Computed values

Within RPBE//rev-vdW-DF2, the elementary step SiH₃Cl* → SiH₃* + Cl* on the Ni/Si-terminated NiSi(111) surface precovered by 1.3 iPr-amd nm⁻² (1.54 nm² cell, iPr-amd: N,N'-diisopropylacetamidinate) (remark: not checked against measurements; an adsorbed state may be short-lived) is found to have a reaction energy relative to isolated adsorbed species, without coadsorbate interactions of -0.86 eV.

the reaction Al(CH3CH(CH2)CH3)3* + Ni(tmeda)Cl2* → Al(CH3CH(CH2)CH3)3Cl* + Ni(tmeda)Cl* on Al-terminated Ni2Al3(10-11) (tmeda: tetramethylethylenediamine) was studied in RPBE//rev-vdW-DF2 (remark: this method puts whole depositions too far uphill), where its reaction energy relative to isolated adsorbed species, without coadsorbate interactions equals -0.90 eV.